DD-r²SCANH gives SrBi$_2$In$_2$O$_7$ (space group R32, no. 155) a calculated smallest direct gap of 5.460 eV.
AM05 predicts that BeGeN2 (space group I-42d) (remark: doubtful) has an electron effective mass of 0.38 m_e.
mBEEF gives Mg2AsPS6 (space group R3) an electron effective mass of 0.80 m_e.
HISS gives TiSiO4 (space group I41/a) (on the lattice of ZrSiO4) a calculated band gap of 4.5 eV.